First-principles data

- gas-phase reaction Zr(NH2)2(NMe2)2 → Zr(NH2)(NMe2)2 + NH2: PBE0-D3(BJ) (remark: not checked against measurements) enthalpy of bond dissociation at 298 K 398.6 kJ mol⁻¹, ΔS_rxn at 298 K and 1 bar 149 J/(mol K)
- the transition state for diffusion of H into the Al/Rh-terminated RhAl(110) surface, the most weakly bound atom of an adsorbed layer of 10.6 H atoms/nm² (8 per cell), with the others left on the surface, between its most stable site up to 2.15 Å deep and that 2.15 to 4.3 Å deep: rev-vdW-DF2 largest shift in a host atom's position caused by all hydrogen atoms in the cell 0.20 Å, energy cost of the host-lattice distortion caused by all H atoms in the cell together 0.66 eV
- Ta₂Si (I4/mcm, no. 140): rev-vdW-DF2 E_form -0.52 eV atom⁻¹ [measured: formation enthalpy = -29.3 kcal/mol (298 K)]
- the reaction (CH3)3CN* → CH3C(CH2)(CH3)N* + H* on Si-terminated tetragonal MoSi2(112) precovered with 7.3 N per nm², 1.24 nm² cell: harmonic transition-state theory on rev-vdW-DF2 (remark: this method missed its lab check on clean surfaces' barriers; the surface itself rearranges; the layer rearranges into a higher form than its reference, and a lower one may exist; the layer has a lower arrangement that the search missed; may include a further rebuilding of the surface; may be too fast, as any rise to the separated fragments isn't counted) common logarithm of the rate constant of the back reaction in s⁻¹ per site, at 300 °C and unit coverages -7.2
- bare Ru(0001), reaction Si(nPr)Cl3 → SiC3H7Cl* + Cl* + Cl* (in which further bonds part too; Si(nPr)Cl3 = trichloro(propyl)silane), 1.01 nm² cell, gas at 10 Pa: transition-state theory on r²SCAN+rVV10 (remark: this method missed its lab check on sticking probabilities; other bonds change too) log10 of net reaction events per site per second at 150 °C, disregarding competing reactions 4.3, log10 of net reaction events per site per second at 250 °C, disregarding competing reactions 4.2, log10 of net reaction events per site per second at 350 °C, disregarding competing reactions 4.0, log10 of net reaction events per site per second at 450 °C, disregarding competing reactions 3.6
- an isolated pair of neutral Mg and Tl atoms, lowest electronic state found, relative to the separate atoms: scalar-relativistic ωB97M-V (remark: not checked against measurements; lacks spin-orbit coupling, which matters here) interaction energy at a separation of 2.6 Å 0.032 eV, interaction energy at a separation of 2.8 Å -0.171 eV
- Ge(100)-(2×1) with OH-Ge-Ge-H dimers, all oriented the same way along the row, reaction O-H* + SiH3(NiPr2) → O-SiH3* + HNiPr2 (first ligand exchange), surface supercell of 1.28 nm²: RPBE//r²SCAN+rVV10 (remark: r2SCAN+rVV10 missed its lab check on barriers; a higher saddle may lie on the way; includes a rearrangement after desorption) E_a,overall incl. desorption (largest energy increase from any state to a later one) 0.99 eV
- electron-impact cracking of Mo(PF₃)₃ gas to Mo(PF₃)₂⁺ + PF₃ + 2e⁻: ωB97M-V//ωB97X-D3(BJ) (remark: not checked against measurements; far from the other functionals; a ground state's spin is unsure) 0 K thermochemical limit for the reaction 9.15 eV